Simulation summary

Q: What does ωB97M-V/C-PCM//B3LYP-D4 give for the oxidative attack of aqueous HO₂⁻ on the Ge–Si bond of the Ge(SiH₃)₂(OH)–SiH₃ cluster model of SiGe (3 more waters included explicitly, 1 mol dm⁻³ etchant, oxidation proceeds stepwise) (remark: this method missed its lab check; ωB97M-V's barriers for Ge and SiGe are far above those from measured etch rates)?
A: The Gibbs free energy of activation ΔG‡ at 25 °C for the greatest climb from the reactants or any previously reached minimum is 40.7 kJ/mol and the log10 of the pseudo-first-order Eyring rate constant per bond in s⁻¹ at 25 °C and 1 mol/L etchant is 5.7.

Q: What does PBE0-D3(BJ)/SMD//B3LYP-D4 give for H₂PO₄⁻-promoted hydrolytic scission of the Si–N bond of the Si3N4 model cluster Si(NHSiH₃)₂F-NHSiH₃ in water (microsolvated by 3 extra waters, 1 mol/L etchant, associative route) (remark: this method missed its lab check; ωB97M-V's Si-N barriers are far below those from measured etch rates)?
A: The Gibbs free energy of activation ΔG‡ at 25 °C for the greatest climb from the reactants or any previously reached minimum is 43.4 kJ/mol and the log10 of the pseudo-first-order Eyring rate constant per bond in s⁻¹ at 25 °C and 1 mol/L etchant is 5.2.

Q: What does r2SCAN-D4/SMD//B3LYP-D4 give for the reaction of the F⁻ anion with the silicon nitride model compound Si(OH)₃-NH₂ to break the Si–N bond under aqueous conditions (2 additional explicit H₂O, etchant at 1 mol L⁻¹, alternative pathway (associative) rather than the lowest found) (remark: this method missed its lab check; ωB97M-V's Si-N barriers are far below those from measured etch rates)?
A: The Gibbs free energy of activation ΔG‡ at 25 °C for the greatest climb from the reactants or any previously reached minimum is 35.4 kJ/mol.

Task: estimate the r2SCAN-D4/SMD//B3LYP-D4 result for aqueous-phase Si–C scission by H₃PO₄ in the Si(OH)₃-CH₂SiH₃ cluster model of SiC or SiCO (3 additional explicit water molecules, 1 M etchant, dissociative pathway) (remark: this method missed its lab check).
Answer: Gibbs free energy of activation ΔG‡ at 25 °C for the greatest climb from the reactants or any previously reached minimum 127.8 kJ/mol and log10 of the pseudo-first-order Eyring rate constant per bond in s⁻¹ at 25 °C and 1 mol/L etchant -9.6

Q: What does ωB97M-V/C-PCM//B3LYP-D4 give for acetic acid-induced W–O scission in WO₂(OH)-OWO₂OH (a cluster mimicking WO₃) in aqueous medium (1 M etchant, 3 more waters treated explicitly, bond from the metal to the incoming group forms first) (remark: this method missed its lab check; rough, as its top isn't a saddle; the metal has fewer neighbors than in many solids, so may react far more easily than its film; the metal may hold too few waters; ωB97M-V's barriers on metals are below measured ones; forms with a further bridge, which can be much lower, were left out)?
A: The Gibbs free energy of activation ΔG‡ at 25 °C for the greatest climb from the reactants or any previously reached minimum is 64.7 kJ/mol and the log10 of the pseudo-first-order Eyring rate constant per bond in s⁻¹ at 25 °C and 1 mol/L etchant is 1.5.

Task: estimate the LC-ωPBE-D3(BJ)/SMD//B3LYP-D4 result for H₃PO₄-mediated Ge–Si bond hydrolysis in Ge(SiH₃)(OH)₂–SiH₃ (SiGe cluster model) in water (3 additional explicit waters, etchant concentration 1 mol/L, direct mechanism with no adduct formation, alternative to the lowest-energy path located) (remark: this method missed its lab check; ωB97M-V's barriers for Ge and SiGe are far above those from measured etch rates).
Answer: Gibbs free energy of activation ΔG‡ at 25 °C for the greatest climb from the reactants or any previously reached minimum 184.5 kJ/mol

Q: What does ωB97M-V/C-PCM//B3LYP-D4 give for the aqueous cleavage of the Si-Si bond of SiH2(OH)-SiH2CH3 (a cluster model of carbon-doped silicon) by water (in neat water with 3 additional explicit waters, direct route without adduct formation) (remark: this method missed its lab check)?
A: The Gibbs free energy of activation ΔG‡ at 25 °C for the greatest climb from the reactants or any previously reached minimum is 137.4 kJ/mol and the log₁₀(k_TST/s⁻¹) per bond (pure H₂O, 25 °C) is -11.3.

Task: estimate the r2SCAN-D4/SMD//B3LYP-D4 result for aqueous Si-Ge scission with OH⁻ as the etching species (Si(GeH₃)₂(OH)-GeH₃ cluster for SiGe) (microsolvated by 3 extra waters, 1 mol/L etchant, associative route) (remark: this method missed its lab check; ωB97M-V's barriers for Ge and SiGe are far above those from measured etch rates).
Answer: Gibbs free energy of activation ΔG‡ at 25 °C for the greatest climb from the reactants or any previously reached minimum 59.2 kJ/mol and log10 of the pseudo-first-order Eyring rate constant per bond in s⁻¹ at 25 °C and 1 mol/L etchant 2.4